First-principles data

Formula; Symmetry; System; Functional; Remark; Result
CsS₃Cl; R3m, No. 160; -; DFT (PBEsol); doubtful; electron effective mass 4.76 m_e
RhNiSi3Ge; Cm; -; DFT (r2SCAN); -; volume 14.5 Å³/atom
Ti₈CoIr; P2₁/m, No. 11; sheared by +2.25% between the [001] and [100] axes; DFT (r2SCAN); -; "density of states within about 0.4 eV of the Fermi level 1.182 states/eV per atom; energy relative to the unstrained cell 1.666 meV/atom; shear stress 1.493 GPa"
magnesium telluride (MgTe); P4₂/mnm, No. 136; +0.5% [100] uniaxial strain; DFT (PBEsol); -; "median energy of the optical transitions 4.907 eV; energy relative to the unstrained cell 0.029 meV/atom; uniaxial stress, positive in tension 0.059 GPa"